Calculated properties

Formula; Symmetry; System; Functional; Remark; Result
CaPb2S3; P-3m1; -; SevenNet-0 (machine-learned potential); -; lowest zone-centre optic mode frequency (negative when imaginary) 36.14 cm^-1
IrCo4Ni; P3m1; -; DFT (PBEsol); doubtful; "E_MAE (easy axis > 0) 0.401 meV/atom; magnetocrystalline anisotropy energy density (positive for an easy axis) 5.700 MJ/m³"
MnRhCoAl; P-43m; -; MACE-MPA-0 (machine-learned potential); -; volume per atom 12.9 A^3/atom
β-CoGa; -; (111) in-plane biaxial strain of +1.5%, no out-of-plane cell relaxation; r2SCAN+rVV10; -; "D(E) averaged from about 0.2 eV below to about 0.2 eV above E_F 0.644 states/eV per atom; average Fermi velocity 2.565 10⁵ m/s; strain energy 7.717 meV/atom; mean in-plane stress σ_∥ (positive = tensile) 6.875 GPa"